Ag$_2$In$_2$SSe$_3$ (C2, no. 5) / DFT-LDA / shortest distance from S to its first shell of neighbours 2.446 Å / longest distance from S to its first shell of neighbours 2.482 Å
Al$_2$S$_3$ (aluminium sulphide) (Cc, no. 9) / DFT (PBEsol) / shortest distance from S to its first shell of neighbours 2.182 Å / longest distance from S to its first shell of neighbours 2.313 Å
Ge$_8$SSe$_7$ (Pm, no. 6) / rev-vdW-DF2 / shortest distance from S to its first shell of neighbours 2.450 Å / longest distance from S to its first shell of neighbours 2.489 Å
ScGaS$_3$ (P3m1, no. 156), at 1.5 GPa / PBE+D3(BJ) (remark: doubtful) / shortest distance from S to its first shell of neighbours 2.216 Å
In6TeSSe4 (Cm) / PBE+D3(BJ) / shortest distance from S to its first shell of neighbours 2.585 Å / longest distance from S to its first shell of neighbours 2.630 Å
TiSn$_3$S$_4$Te$_4$ (C2/m, no. 12) / r2SCAN meta-GGA / shortest distance from S to its first shell of neighbours 2.442 Å / longest distance from S to its first shell of neighbours 2.646 Å
W$_2$Mo$_2$STe$_7$ (Pm, no. 6) / rev-vdW-DF2 / shortest distance from S to its first shell of neighbours 2.408 Å / longest distance from S to its first shell of neighbours 2.457 Å
Sr2SeSO2 (Cc) / DFT (PBEsol) / shortest distance from S to its first shell of neighbours 1.707 Å / longest distance from S to its first shell of neighbours 1.712 Å
W$_3$MoS$_2$Te$_6$ (Pm, no. 6) / PBE+D3(BJ) / shortest distance from S to its first shell of neighbours 2.390 Å / longest distance from S to its first shell of neighbours 2.415 Å
MoCrGe$_2$S$_2$ (P2/m, no. 10) / DFT (PBEsol) / shortest distance from S to its first shell of neighbours 2.228 Å / longest distance from S to its first shell of neighbours 2.328 Å
W3ReS2Se6 (Pm) / PBE+D3(BJ) / shortest distance from S to its first shell of neighbours 2.414 Å / longest distance from S to its first shell of neighbours 2.419 Å
Ge2STe (Cm) / r2SCAN meta-GGA / shortest distance from S to its first shell of neighbours 2.437 Å / longest distance from S to its first shell of neighbours 2.544 Å
NbW$_3$S$_3$Se$_5$ (Cm, no. 8) / PBE+D3(BJ) / shortest distance from S to its first shell of neighbours 2.412 Å / longest distance from S to its first shell of neighbours 2.449 Å
BeZnSTe (Cm, no. 8) / r2SCAN meta-GGA / shortest distance from S to its first shell of neighbours 2.123 Å / longest distance from S to its first shell of neighbours 2.374 Å
Ti$_2$Sn$_3$S$_{10}$ (C2/m, no. 12) / PBE+D3(BJ) / shortest distance from S to its first shell of neighbours 2.326 Å / longest distance from S to its first shell of neighbours 2.631 Å
Fe$_2$GeS$_2$Se (Pc, no. 7) / DFT (PBEsol) / shortest distance from S to its first shell of neighbours 2.117 Å / longest distance from S to its first shell of neighbours 2.379 Å